Simulation summary

crystal & case & theory & proportion of the vibrational mode's kinetic energy localised on the beryllium of the defect & fractional contribution to the kinetic energy of the mode from one nitrogen atom located 1.79 Å from the defect beryllium & fractional contribution to the kinetic energy of the mode from one nitrogen atom located 1.80 Å from the defect beryllium & fractional contribution to the kinetic energy of the mode from one nitrogen atom located 1.81 Å from the defect beryllium & proportion of the vibrational mode's kinetic energy localised on the fluorine of the defect & kinetic energy fraction of the mode localized on a Ga neighbor at 2.50 Å from the defect F \\
\hline
wurtzite gallium mononitride & Ga-site Be adjacent to an interstitial F atom (Be$_{Ga}$–F$_{i}$), charge -1, Cs symmetry, local vibrational mode: the 6th highest of 7, in a phonon gap & r2SCAN & 0.46 & 0.14 & 0.11 & 0.07 & 0.05 & 0.02 \\